Computed values

At the r2SCAN meta-GGA level, YSc3Cu4Si4 (No. 12) shows a mean distance from Y to its 12 nearest neighbours of 2.998 Å and a mean distance from Sc to its 12 nearest neighbours of 2.896 Å.